Within TM, Sc4Se3STe2 (space group Cm) (remark: doubtful: it includes the strain energy of another functional's geometry) is found to have an energy of mixing ΔE_mix (reference states: Sc2Se2Te and Sc2S2Te, both in space group R3m) of 4.182 meV atom⁻¹.